Task: estimate the RPA@r2SCAN result for HfO$_{3}$Zn [R3c].
Answer: formation energy -2.90 eV atom⁻¹